[r²SCAN] NiRhCu₁₄ in Amm2, no. 38: mean Bader basin volume (Ni) = 11.3 Å³, mean Bader basin volume (Rh) = 15.2 Å³, mean Bader basin volume (Cu) = 11.3 Å³
[r2SCAN+rVV10] Ba5PBr5 in C2/m: nearest neighbours (Ba–P) = 3.09 Å, nearest neighbours (Ba–Br) = 3.24 Å
[r²SCAN] La6ScAg5 in Cmmm: elastic constant (C11) = 72.1 GPa, elastic constant (C12) = 33.3 GPa, elastic constant (C13) = 46.1 GPa, elastic constant (C22) = 73.4 GPa, elastic constant (C23) = 37.3 GPa, elastic constant (C33) = 64.9 GPa
[r²SCAN] Na₃GaB₄O₉ in P2₁/m, no. 11: formation energy = -2.4 eV/atom
[r2SCAN shifted to the HSE06 gap] TlBa2RuO6 in C2/m: calculated onset above band gap = 0.29 eV, onset of direct absorption at 10 per μm = 2.86 eV, direct absorption at 589 nm = 2.1 per μm, efficiency of an ideal solar cell 0.5 μm thick by direct absorption = 19.9 %
[r2SCAN+U] Sr₂ScWO₆ in R3̄, no. 148: bulk modulus = 166 GPa
[r2SCAN+rVV10] C₁₅H₁₅NO₄ in P1̄, no. 2: energy above hull = 198 meV/atom, cohesive energy = 5.02 eV/atom, density = 1.45 g/cm³
[r²SCAN] SrAu₂In₂ in I4/mmm, no. 139: plasma frequency = 5.85 eV, rms Fermi velocity = 8.20 ×10⁵ m/s, resistivity times mean free path = 12.4 ×10⁻¹⁶ Ω m², lowest plasma frequency = 5.11 eV, highest plasma frequency = 6.19 eV, resistivity times mean free path along best axis = 10.9 ×10⁻¹⁶ Ω m²